Formula & System & Theory & Result \\
\hline
one H2O molecule on free-standing monolayer h-BN with a triangular nine-atom hole (six B and three N) whose 9 rim atoms each carry one H & in its physisorption well on the way out & r2SCAN+rVV10 & d(COM–sheet mid-plane) 2.10 Å; in-plane separation between the molecular center of mass (COM) and the center of the defect 1.37 Å; angle between the line from the molecule's O to the mean of its H and the normal that points away from the sheet 53 degrees; Bader charge q of the molecule -0.01 e; minimum distance between H of the molecule and N of the sheet 2.17 Å; minimum distance between O of the molecule and H of the sheet 2.25 Å \\
isolated N$_{2}$ molecule on unsupported graphene with a V$_{6}$ pore (one hexagon removed) lined by 6 N atoms in place of C & in its physisorption well on the way in & r2SCAN+rVV10 & d(COM–sheet mid-plane) 2.25 Å; in-plane separation between the molecular center of mass (COM) and the center of the defect 0.03 Å; acute angle between the molecule's axis and the sheet's normal 89 degrees; Bader charge q of the molecule -0.01 e; shortest distance from the molecule's N to the sheet's N 3.23 Å; N-N bond length in the molecule 1.099 Å \\
isolated H$_{2}$O molecule on defect-free, free-standing hexagonal bilayer SiO$_{2}$ & in its well within the opening & r2SCAN+rVV10 & d(COM–sheet mid-plane) 0.47 Å; acute angle between the line from the molecule's O to the mean of its H and the sheet's normal 60 degrees; Bader charge q of the molecule -0.01 e; minimum distance between H of the molecule and O of the sheet 2.21 Å; minimum distance between H of the molecule and Si of the sheet 2.73 Å; minimum distance between O of the molecule and Si of the sheet 3.15 Å \\